Simulation summary

Compound, Symmetry, System, Method, Remark, Result
"OH-covered SiO2 (0001) surface (α-quartz model) with 9.7 silanediol-type hydroxyls per nm², counted as OH", -, "etch step (*O)2Si(OH)2 + HF(g) + NH3(g) → (*O)SiF(OH)2 + *OH + NH3(g) (HF breaking the Si-O back bond, with NH3 as the proton's relay), periodic surface cell, 1.44 nm² in area", ωB97M-V//r2SCAN+rVV10 with a CCSD(T) cluster correction, r2SCAN+rVV10 missed its lab check on barriers; a lower path may exist, activation barrier (from the adsorbed state) 1.44 eV; transition-state energy (relative to the separated reactants) 0.44 eV; reverse barrier (from an intermediate) 0.76 eV
MgAl2O4 spinel, Fd-3m, substitutional Mo impurity at the Al site (Mo_Al), DFT-r2SCAN, the spin is unsure, "local moment on the Mo atom (charge +1, in its PAW sphere) 1.72 μB; local moment on the Mo atom (charge 0, in its PAW sphere) 2.54 μB; local moment on the Mo atom (charge -1, in its PAW sphere) 1.71 μB"